With EAM (force field), we obtain for Ag3Cu2 (101) (space group P4/nmm) (8.4 Å film) a surface energy γ of 1.24 J/m².
With SevenNet-0 (machine-learned potential), we obtain for the (110) surface of Co2ZnAl3 (space group P4/mmm) (6.1 Å film) a surface energy γ of 1.56 J/m².
With DFT (r2SCAN), we obtain for LaY4As5 (110) (space group C2/m) (7.8 Å film) a surface energy γ of 1.48 J/m².
Calculations on MnBSi (010) (space group P21/m) (4.3 Å film) with PBEsol+SOC yield a surface energy γ of 2.71 J/m².
Calculations on the (100) surface of K2PtH4 (space group P42/mnm) (5.6 Å film) with PET-MAD-S 1.6+D3(BJ) (machine-learned potential) yield a surface energy γ of 0.33 J/m².
Calculations on Sr2AgGe2 (010) (space group C2/m) (9.3 Å film) with r2SCAN+D3(BJ) yield a surface energy γ of 1.06 J/m².
With DFT (PBEsol), we obtain for YNiP2 (100) (space group I-4m2) (5.7 Å film) a surface energy γ of 1.78 J/m².
With MACE-MPA-0 (machine-learned potential), we obtain for Ta4CN (010) (space group C2/m) (6.2 Å film) a surface energy γ of 2.67 J/m².
Calculations on the (010) surface of MgRh3In2 (space group Cmmm) (6.7 Å film) with PET-OMAD-S (machine-learned potential) yield a surface energy γ of 1.55 J/m².
With N12, we obtain for the (010) surface of TiMo8 (space group C2/m) (4.4 Å film) (remark: doubtful: it includes the strain energy of another functional's geometry) a surface energy γ of 2.95 J/m².
With GAM, we obtain for Ba2PdCuP2 (11-20) (space group P-6m2) (8.3 Å film) (remark: doubtful: it includes the strain energy of another functional's geometry) a surface energy γ of 0.56 J/m².
With DFT (PBEsol), we obtain for ZrTi4Ir (100) (space group C2/m) (4.0 Å film) a surface energy γ of 2.35 J/m².
With OFR2, we obtain for NbRh (001) (space group P2/m) (18.0 Å film) (remark: doubtful: it includes the strain energy of another functional's geometry) a surface energy γ of 2.28 J/m².
With r2SCAN+D3(BJ)-ATM, we obtain for the (11-20) surface of CsRbZn2P2 (space group P-3m1) (6.1 Å film) a surface energy γ of 0.54 J/m².
Calculations on Ba2YO3F (100) (space group P4/nmm) (10.8 Å film) with TM (remark: doubtful: it includes the strain energy of another functional's geometry) yield a surface energy γ of 0.75 J/m².
Calculations on the (010) surface of MgRhSi2 (space group Cmcm) (4.5 Å film) with hybrid DFT (HSE06) (remark: doubtful: it includes the strain energy of another functional's geometry) yield a surface energy γ of 1.41 J/m².